Calculations on Hg on Al's site in alpha-Al2O3 (space group R-3c) (charge +1, spin 1, about C3 symmetry, nucleus: O with 3 Al at 1.87 to 2.03 Å and 1 Hg at 2.17 Å, 2.17 Å from the atom with the most spin, mean of 3 alike) with r2SCAN on HSE06 geometries (remark: in a test radical the isotropic part was over 25% off the all-electron value) yield an isotropic ¹⁷O hyperfine coupling a of -27.5 MHz and an axial ¹⁷O hyperfine coupling b (A∥ = a + 2b) of -21.2 MHz.
With r2SCAN+rVV10, we obtain for a Cl atom (in Cl4W; bonded to W, and to Ni of the surface; Cl-W 2.35 Å, Cl-surface Ni 2.43 Å) of reacted WCl5 (split into Cl4W (on Ni and Si) and Cl (on Si)) on bare NiSi(010), in the setting Pnma, whose b is the shortest axis (coverage 0.89 per nm²) (remark: the thin slab distorts; the surface is metastable, as it has a lower form; other products may be lower) a height above the adsorbate-free surface's top heavy atom of 2.5 Å.
Calculations on the reaction Ir(MeCp)(chd)* → Ir(chd)* + (MeCp)* on Ir(111) precovered with 5.6 CO per nm² (1.61 nm² cell, chd: 1,3-cyclohexadiene) with optB88-vdW//rev-vdW-DF2 (remark: the same calculation in rev-vdW-DF2 missed its lab check on clean surfaces' barriers; includes a transfer of charge that depends on the cell, and is probably overstated; DFT didn't follow the whole path) yield an activation barrier from the adsorbed reactant of 0.82 eV.
Calculations on the F interstitial in V2N (space group #162) (under 1 bar each of HF and H2, if no compound forms) with r2SCAN+rVV10 on rescaled r2SCAN geometries (remark: not checked against measurements) yield a log10 of the solubility in F atoms per host atom (100 °C) of -31.8, a log10 of the solubility in F atoms per host atom (400 °C) of -20.0 and a log10 of the solubility in F atoms per host atom (800 °C) of -14.4.
With r2SCAN+rVV10, we obtain for P42/nmc tetragonal Hf0.5Zr0.5O2, Pr on 18.8% of cation sites, compensating O vacancies on 4.69% of O sites (stress-free, one quasi-random Hf13Zr13Pr6O61 cell) (remark: the tetragonal cell is distorted, and is tetragonal only on average; the cell is held, and may deform if free; nearer to cubic than to tetragonal) a mean Born effective charge of Pr of 4.15 e, a mean Born effective charge of Hf of 5.26 e, a mean Born effective charge of Zr of 5.35 e and a mean Born effective charge of O of -2.67 e.
With hybrid DFT (HSE06), we obtain for a Cl–H defect pair (Cl_O–H_i) in monoclinic ZrO2 (charge -1, spin 1/2, on the O site with 3 Zr at a mean 2.09 Å, about C1 symmetry, nucleus: Zr with 7 O at 2.05 to 2.28 Å, 3.17 Å from the atom with the most spin) (remark: not checked against measurements) a quadrupole coupling eQVzz/h of ⁹¹Zr of -8.91 MHz and a field-gradient asymmetry η of 0.32.
With DD-PBE0 on HSE06 geometries, we obtain for an Au-for-Ga substitution in wurtzite GaN (charge -1, spin 1/2, about C3v symmetry, nucleus: N with 4 Ga at 1.96 Å, 3.2 Å from the atom with the most spin) an isotropic ¹⁴N hyperfine coupling a of 8.72 MHz, an axial ¹⁴N hyperfine coupling b (A∥ = a + 2b) of 0.76 MHz, a quadrupole coupling eQVzz/h of ¹⁴N of 0.11 MHz and a net spin on the atom (in its Voronoi cell) of 0.020 electrons.
Calculations on gaseous MoO2Cl2(OH2) (name: aquadichlorodioxomolybdenum) with binary-encounter-Bethe (BEB) theory on G0W0 levels//ωB97X-D3(BJ) (remark: not checked against measurements) yield a peak total electron-impact ionization cross section of 16.2 Å² and an electron energy at the peak of the ionization cross section of 82 eV.
With hybrid DFT (HSE06), we obtain for magnesium substituting for hafnium near the interface of amorphous HfO2 on amorphous SiO2 (0.2 Å into the amorphous SiO2 from interface 2, at a site bonded to 7 O) (remark: one site in one model; shallow levels aren't counted; includes a wider rearrangement of the stack) a stable charge with the Fermi level at the VBM of amorphous HfO2 of 0.00 e and a stable charge with the Fermi level at the CBM of amorphous HfO2 of -2 e.
Calculations on Mg on Si's site next to Si on N's site in beta-Si3N4 (space group P63/m) (on the N site with 3 Si neighbours at a mean 1.74 Å, net spin 0 μB at charge -1 and 1 μB at charge -2, in a metastable form at charge -1) with DFT (r2SCAN) yield a mass-weighted displacement ΔQ between the charge states (-1/-2) of 3.15 amu^½ Å and a largest displacement of an atom between the charge states (-1/-2) of 0.47 Å.
Calculations on a Ga atom (neighbours O at 1.86, 1.87, 1.89 and 1.94 Å; nearest metal Ga at 2.86 Å; 1.79 Å from the defect) at an O vacancy with one H 2.9 Å away (charge 0; as H on metal; the missing O was bonded to 3 Ga; the metals nearest to the vacant site are Ga at 1.7 Å, Ga at 1.8 Å, Ga at 2.2 Å, Ga at 3.4 Å and Ga at 3.4 Å) in amorphous gallium zinc oxide with an atomic Ga:Zn ratio of 5:1 with LAK on r2SCAN geometries (remark: not checked against measurements; a learned potential made the glass; the isotropic part lacks core polarization; this form is never the stable one in HSE06) yield an isotropic ⁶⁹Ga hyperfine coupling of 223 MHz, a principal ⁶⁹Ga hyperfine value (smallest in size) of 190 MHz, a principal ⁶⁹Ga hyperfine value (middle in size) of 196 MHz and a principal ⁶⁹Ga hyperfine value (largest in size) of 282 MHz.
With r2SCAN+rVV10, we obtain for Si_Ge in free-standing puckered monolayer GeS (remark: one charge is never the lowest in HSE06 (negative U); an unsure charge correction; such values missed their lab check) a transition level above valence band (-1/-2) of 2.32 eV, a transition level below conduction band (-1/-2) of -0.34 eV and a transition level relative to the vacuum level (-1/-2) of -3.02 eV.
Calculations on Al on Si's site near the interface of nitrided SiO2 on the polar faces of 4H-SiC (5.8 Å into the 4H-SiC from interface 1, the Si face, (0001), of 4H-SiC against nitrided SiO2) with hybrid DFT (HSE06) (remark: one site in one model; shallow levels aren't counted) yield a stable charge with the Fermi level at the VBM of 4H-SiC of 0.00 e and a stable charge with the Fermi level at the CBM of 4H-SiC of -1 e.
With r2SCAN+rVV10, we obtain for the etch step *OH + *OH → *O + H2O(g) (H2O forming from OH and a neighbouring OH; once the site has reacted with 2 HF) on bare (10-10) surface of wurtzite ZnO (1.34 nm² cell) a O-H distance at the transition state (a bond that the reaction forms) of 1.20 Å, a O-H distance at the transition state (a bond that the reaction breaks) of 1.29 Å, a O-Zn distance at the transition state (a bond that the reaction breaks, shortest of 3) of 2.04 Å, a O-Zn distance at the transition state (a bond that the reaction breaks, longest of 3) of 3.03 Å and a lower bound on the transition state's imaginary frequency of 1102 cm-1.
Calculations on the reaction RuCl2(CO)3* + AlCl2* → RuCl(CO)3* + AlCl3* on Al/Ru-terminated RuAl(110) with rev-vdW-DF2 (remark: this method missed its lab check; the saddle has no imaginary mode on a rigid slab) yield an activation barrier from the separately adsorbed reactants of 0.30 eV.
Calculations on the reaction CCCHCCF* → CCCHCC* + F* on Al/Cu-terminated θ-CuAl2(101) with RPBE//rev-vdW-DF2 (remark: not checked against measurements) yield a reaction energy (each species adsorbed separately) of -1.47 eV.